{"compound": "zinc blende Ge0.5Si0.5", "system": "Fe substituting for Si", "method": "r2SCAN with HSE06 band edges", "remark": "further charges may be stable", "FWHM at 300 K of the luminescence from hole capture by a centre of charge -1 [eV]": 0.17}